Simulation summary

Calculations on near-interface C interstitial in nitrided SiO2/4H-SiC on the polar faces (0.6 Å into the amorphous SiO2 from interface 2, the C face, (000-1), of 4H-SiC against nitrided SiO2, bonded to 1 C + 3 Si at charge +2, bonded to 1 C + 2 Si at charge -4) with HSE06 (remark: one site in one model; the defect moves or rebonds away from this site; this method missed its lab check) yield an isotropic part of the C-13 hyperfine tensor on the atom with the most spin, charge state -1 of 93.3 MHz.